Formula; Case; Theory; Remark; Initial-state O 1s binding energy relative to the average for oxygen in the defect-free film [eV]; Initial-state O 1s core-level shift (CLS) from the same atom's binding energy in the pristine structure [eV]
low-density a-InGaZnO4 model with ρ = 4.75 g·cm⁻³; "O atom (bonded to 2 In and 1 Ga; 3.60 Å from the defect) at an O vacancy holding one H (charge -1; as H on metal; the missing O was bonded to 3 In; nearest metals In at 2.0 Å, In at 2.6 Å, In at 2.9 Å, Zn at 3.1 Å and In at 3.6 Å)"; r²SCAN; "not checked against measurements; a learned potential made the glass; metals trap two of the electrons, and in HSE06 such forms are almost never as stable as charge +1; without the cell's charged background, about 0.2 eV higher per unit of positive charge; with the core hole its sign may differ"; 0.07; 0.17